DFT results

Mg2ZnCdO4 in C2/m by MACE-MPA-0 (machine-learned potential) => isotropic shear modulus μ (Hill approximation) 65.90 GPa, VRH-averaged elastic modulus E 171.2 GPa, Poisson's ratio (Voigt–Reuss–Hill average) 0.299, speed of sound (longitudinal, polycrystalline) 6.405 km s⁻¹, polycrystalline transverse sound velocity 3.431 km s⁻¹, Debye temperature (elastic) 516.6 K
C12H4I4O2S4 in P-1, -0.5% biaxial strain in the (100) plane by rVV10 => calculated E_g 0.00 eV
Pb6SSeTe4 in No. 8 by DFT-HSE06 => calculated E_g 1.02 eV
Mn2Hf2N in No. 65, on the lattice of Hf2Ti2N by DFT-r2SCAN => compression modulus 76 GPa
ZrHf2SiO8 in No. 6, on the lattice of Hf2ZrTiO8 by DFT-PBEsol => effective mass of electrons 1.25 mₑ
CdZn4Se3Te2 in Cm, +0.8% biaxial strain in the (001) plane by DFT-HSE06 => effective mass of electrons 0.12 mₑ
PdPt2NiGe2 in P3m1, at 1.5 GPa by DFT-r2SCAN => DOS within ~0.2 eV of E_F 0.361 states/eV per atom
manganese silicon telluride in No. 163 by PET-OMat-S (machine-learned potential) (remark: not the ground state) => ΔE_f -0.10 eV/atom